First-principles data

missing N atom near the interface of a SiO2 film on GaN(1-100), 3.3 Å into the GaN from interface 1, at a site bonded to 4 Ga / HSE06 hybrid DFT (remark: one site in one model; this method missed its lab check) / 69Ga isotropic hyperfine interaction at the main spin-bearing atom, charge state +2: 147.2 MHz